First-principles data

Formula, Space group, System, Method, Remark, Result
uncovered Cu(111) surface, -, "reaction Cl* + SiMe3* → SiMe3Cl (ligand's removal by a reducing agent's fragment; following SiMe3Cl → SiMe3* + Cl*; the grafted Si is bonded to three Cu of the surface), 0.88 nm² cell", RPBE//r2SCAN+rVV10, not checked against measurements, energy of reaction to the separated products -0.79 eV; pre-desorption reaction energy (to adsorbed products) -0.39 eV; desorption energy of the gaseous product -0.39 eV
the gas-phase ion-pair formation e⁻ + AlF3(NHMe2) → AlF2(NHMe2)⁺ + F⁻ + e⁻, -, -, PBE0-D3(BJ)//ωB97X-D3(BJ), not checked against measurements, 0 K thermochemical limit for the reaction 9.77 eV
aqueous cleavage of the As-O bond of As(OH)2-OAs(OH)2 (a cluster model of the native oxide of a III-V compound of As) by HF2⁻, -, "3 further explicit waters, etchant at 1 mol/L, direct path with no adduct", ωB97M-V/C-PCM//B3LYP-D4, this method missed its lab check; the change with temperature is unreliable, log10(k_Eyring/s⁻¹) per bond at 80 °C with 1 mol/L etchant 4.1
the reaction Al(CH3)2Cl* → Al(CH3)2* + Cl* on Al-terminated Al3Ta(110), -, -, r2SCAN+rVV10//rev-vdW-DF2, this method puts whole depositions too far uphill, "surface reaction energy ΔE, each adsorbate in its own cell 0.54 eV"
ZnCl* on Ru(0001), -, -, rev-vdW-DF2, "some starts fell apart, so it may be short-lived", "d(Zn_ads–Ru_surf), shortest 2.67 Å; d_Zn–Cl of the adsorbed species 2.12 Å"
Al9Sr5, R-3m, r2SCAN structure, GGA-PBEsol, -, Fermi velocity averaged over the Fermi surface 4.82 ×10⁵ m/s
wurtzite AlN(0001) capacitor with short-circuited Pt(111) electrodes, -, "10 cation planes thick, fcc Pt strained to fit the film, abrupt single-domain model", r2SCAN+rVV10, this method missed its lab check; an electrode reconstructed; includes any change in the interface's bonding, "change in electron Schottky barrier height on polarization reversal (P away from minus toward the electrode) -0.04 eV; switching-induced shift of the electron injection barrier, extrapolated to a thick film (P away from minus toward the electrode) -0.04 eV; effective screening length of the electrodes -0.001 Å"
c-boron nitride, -, "B vacancy defect adjacent to O substituting for N (VB–ON), in its lowest form at each charge", HSE, not checked against measurements, "lowest principal value of the defect elastic dipole, q = -2, Fermi energy at the valence-band maximum (expansion positive) 4.2 eV; middle of the three eigenvalues of the elastic dipole P, charge state q = -2, Fermi level pinned at the VBM, P > 0 for expansion 5.7 eV; maximum eigenvalue of the elastic dipole tensor Pij for q = -2 and EF = E_VBM (positive = expansive) 5.7 eV"
diamond cubic elemental silicon, Fd-3m, "monovacancy adjacent to a substitutional C dopant (VSi–CSi), charge +1, C3v symmetry, local vibrational mode: the only one, 2-fold degenerate", HSE06 at r2SCAN's lattice, -, harmonic frequency calculated in the 64-atom host supercell with one k-point 720 1/cm
reactant complex (RC) of the protolysis IrCl3(g) + HI(g) → IrCl2I(g) + HCl(g), -, triplet, PBE0-D3(BJ)//ωB97X-D3(BJ), not checked against measurements; strong spin-orbit coupling is left out, enthalpy at 298 K with respect to the infinitely separated reactants -77.8 kJ mol⁻¹
the gas-phase dissociative ionization e⁻ + MoCl3(OEt) → MoCl3⁺ + OEt + 2 e⁻, -, -, r2SCAN-D4//ωB97X-D3(BJ), not checked against measurements; a structure keeps a stray imaginary mode, 0 K thermochemical limit for the reaction 12.12 eV
Co(0001) (clean surface), -, "surface Co atom (bonded to 9 Co, and to C of the adsorbate; 0.1 Å above the adsorbate-free surface's top heavy atom; one of 3 alike) beside reacted GaEt3 (split into C4H10Ga (on Co) and C2H5 (on Co)), coverage 1.19 per nm²", PBEsol ΔSCF on r2SCAN+rVV10 geometries, "its lab check passed, but had no case like this; other products may be lower; about the mean of a spin-split line", ΔBE(Co 2p3/2) vs. the substrate peak -0.13 eV
the aqueous cleavage of the Si-H bond of SiH(SiH3)2-H (a cluster model of silicon) by HF2⁻, -, "4 further explicit waters, etchant at 1 mol/L, associative path", DLPNO-CCSD(T)/CBS//B3LYP-D4 plus ωB97M-V/SMD solvation, this method missed its lab check, "free energy of the pre-reaction complex with respect to the isolated reactants at 25 °C 31.7 kJ mol⁻¹; ΔG‡(TS1) vs. separated reactants (Si–F formation, 25 °C) 85.9 kJ mol⁻¹; ΔG of the adduct intermediate with respect to the separate reactants at 25 °C 75.6 kJ mol⁻¹; ΔG‡ of TS2 (Si–H scission with H transfer, 25 °C) measured from the separated reactants 92.3 kJ mol⁻¹; relative Gibbs energy of the post-reaction complex (25 °C, separated reactants as zero) -32.1 kJ mol⁻¹"
zircon (ZrSiO4), -, "H interstitial defect adjacent to an O vacancy defect (H_i–Vac_O), charge -1, C1 symmetry, local vibrational mode: the highest of 2", r²SCAN, -, harmonic frequency 1484 1/cm
rearranged F-containing amorphous Al2O3 after replacement of 0.9 O/nm² with 2 F each, -, "reaction O(surface) + 2 HF(g) → 2 F(surface) + H2O(g), 1.11 nm² cell", rev-vdW-DF2//r2SCAN+rVV10, not checked against measurements; one patch of a glass that a learned potential made, mean differential reaction energy over the range from zero to this coverage -1.36 eV
amorphous SiO2 with 4.1 OH per nm², -, "HfCl4 adsorbed on a full inhibitor layer of trimethoxy(propyl)silane (bound by Si(nPr)(OMe)3 + H* → SiC5H13O2* + CH4O; 2.8 per nm²), less one molecule per cell,, 1.45 nm² cell", r2SCAN+rVV10, not checked against measurements; one patch of a glass that a learned potential made; the slab has a lower form, "adsorption energy for molecular (undissociated) adsorption, negative if favorable -1.26 eV"
"HfO2 (polar orthorhombic, No. 29) doped with Sc and Nb on 12.5% and 12.5% of the cation sites respectively", -, "stress-free, one quasi-random Hf24Sc4Nb4O64 cell", HSE, not checked against measurements, ε∞ (mean) 4.59
In2IrSr, Cmcm, "r2SCAN structure, axes a < c < b", PBEsol + Boltzmann transport with a constant relaxation time, the same calculation in r2SCAN missed its lab check on Hall coefficients for a constant mean free path; the mean Hall coefficient's sign depends on the scattering that is assumed; so anisotropic that a polycrystal's value can lie far from the mean, "normal Hall coefficient at 295 K (low field along a, negative for n-type conduction) -1.99 ×10⁻¹⁰ m³/C; low-field Hall coefficient R0 for H ∥ b at T = 295 K 1.58 ×10⁻¹⁰ m³/C; low-field ordinary Hall coefficient RH at 295 K for B ∥ c 1.19 ×10⁻¹⁰ m³/C; low-field ordinary Hall constant at 295 K, averaged over field directions (positive if hole-like) 0.263 ×10⁻¹⁰ m³/C"
elementary step CCCC* + * → CCC* + C* on Rh(111), -, -, rev-vdW-DF2, not checked against measurements, "surface reaction energy ΔE, each adsorbate in its own cell -0.33 eV"
Y-doped polar orthorhombic ZrO2 (Pca2₁) with Y on 6.25% of cation sites and charge-compensating vacancies on 1.56% of O sites, -, "(001) film at +1% biaxial strain, one quasi-random Zr30Y2O63 cell, uniform polarization reversal with oxygen crossing the cation planes, through Pbcm", r2SCAN+rVV10, not checked against measurements, polarization switching barrier 137.5 meV per formula unit; energy difference between the reversed and initial states at fixed dopant positions 2.8 meV per formula unit; Psp (half the switching charge along c) 67.6 μC cm⁻²
bixbyite diindium trioxide, Ia-3, "O self-interstitial adjacent to Si substituting for In (O_i–Si_In), charge +1, on the In site with 6 O at 2.13 to 2.23 Å, atom: O with 1 O at 1.48 Å and 1 Si at 1.73 Å, part of the defect", r²SCAN, -, ground-state q_Bader(O) -0.83 e; change in O Bader charge relative to the perfect crystal 0.46 e
one Ni atom filling a single Co vacancy 0.2 Å beneath the Al/Co-terminated (110) facet of CoAl, -, -, r2SCAN+rVV10 on rescaled rev-vdW-DF2 geometries, the same calculation in rev-vdW-DF2 missed its lab check on pure metals; the slab may have a lower magnetic state, "substitution energy (Ni taken from ferromagnetic solid Ni, Co returned to ferromagnetic solid Co) -0.70 eV; ΔE_seg (this site minus the equivalent site at 4.1 Å depth) -0.58 eV"
low-density a-InGaZnO4 (ρ = 5.53 g/cm³), -, "O atom (bonded to 2 In, 1 Ga and 1 Zn; 3.90 Å from the defect) at an O vacancy (charge +2; the missing O was bonded to 2 Ga and 1 Zn; nearest metals Ga at 1.8 Å, Zn at 2.0 Å, Ga at 2.1 Å, Ga at 3.3 Å and Ga at 3.7 Å)", r²SCAN, such values missed their lab check; a learned potential made the glass, ¹⁷O quadrupolar coupling constant C_Q 2.02 MHz; electric field gradient asymmetry parameter 0.54
bare Mo(110), -, "band of the twist of CH2 bonded to C and S (mixed with the rock of CH3 bonded to C; one mode per cell) at the reacting site after the step EtSH → SEt* + H* (EtSH dissociates at a bond to H), 1.1 nm² cell", rev-vdW-DF2, such values missed their lab check in r2SCAN+rVV10; the product may have lower forms, harmonic vibrational frequency 970 1/cm
gaseous AlHI⁺, -, "singlet, cation of: hydridoiodoaluminium", ωB97X-D3(BJ), -, net atomic charge of aluminum in the Hirshfeld scheme 0.86 e; net atomic charge of hydrogen in the Hirshfeld scheme -0.04 e; net atomic charge of iodine in the Hirshfeld scheme 0.18 e
V_O in a-In-Ga-O (In:Ga = 1:5), -, "180-atom sample no. 3, Fermi level at the conduction band minimum, against ½O2", HSE, a learned potential made the glass; not checked against measurements, "lowest defect formation energy over all sites, charge state +2 2.61 eV; lowest defect formation energy over all sites, charge state 0 2.76 eV"
the aqueous equilibrium [Si(C2O4)(OH)4]²⁻ + C2H2O4 ⇌ [Si(C2O4)2(OH)2]²⁻ + 2 H2O, -, "ligand, in any protonation state: oxalate", ωB97M-V/SMD//B3LYP-D4 with 12 explicit outer waters plus a DLPNO-CCSD(T) correction found without them, "not checked against measurements, and ωB97M-V/SMD's mean absolute error on binding constants is 1.8 log units", base-10 logarithm of the equilibrium constant at 25 °C 12.7
α-trisilicon tetranitride, -, "Fe substituting for Si (FeSi), on the 6c site with 4 N neighbours at a mean 1.74 Å", r2SCAN with HSE06 band edges, this method missed its lab check on levels, ZPL (h⁺ capture at q = -2) 4.33 eV; lattice relaxation energy for hole capture by the -2 charge state 0.59 eV; mean energy of the phonons coupled to hole capture by a centre of charge -2 109 meV; lower-bound Huang-Rhys factor for capture of a hole by the defect with charge -2 5.4; classical hole capture barrier from the configuration coordinate diagram (initial charge -2) 5.88 eV; FWHM at 300 K of the luminescence from hole capture by a centre of charge -2 0.61 eV
Er-doped polar orthorhombic HfO2 (Pca2₁) with Er on 6.25% of cation sites and charge-compensating vacancies on 1.56% of O sites, -, "(001) film at -2% biaxial strain, one quasi-random Hf30Er2O63 cell", r2SCAN+rVV10, -, mean Born effective charge on Er atoms 3.93 e; mean Born effective charge on Hf atoms 5.18 e; mean Born effective charge on O atoms -2.59 e
H_O (one H on an O site) in amorphous In-Ga-Zn oxide with In:Ga:Zn = 1:1:2, -, mean over sites, r²SCAN, "a learned potential made the glass; not checked against measurements; leaves out levels buried in the valence band, so may be too shallow; some of its traps are shallow in r2SCAN, and may ionise in a larger cell", "Ed − EC (filled KS defect level), q = -1 -0.29 eV"
"Si dangling bond back-bonded to one Ge, one O and one Si near the interface of HfO2/SiO2 on Si0.75Ge0.25(001) pseudomorphically strained to Si", -, "0.6 Å into the Si0.75Ge0.25 from interface 1, the upper (001) face of Si0.75Ge0.25 against SiO2, total charge 0, reaction: Si-H → H in one of that atom's back bonds", r2SCAN + harmonic transition-state theory, "one path at one site in one model; only H's modes are counted, with one too many at the saddle; no tunnelling; the same calculation in HSE06 missed its lab check", deuterium kinetic isotope effect (kH/kD) on the forward rate constant at 125 °C 1.3; deuterium kinetic isotope effect (kH/kD) on the forward rate constant at 400 °C 1.2
electron-impact fragmentation of MoI4 gas into the cation MoI3⁺ and the atomic anion I⁻, -, -, ωB97M-V//ωB97X-D3(BJ), not checked against measurements, 0 K thermochemical limit for the reaction 7.58 eV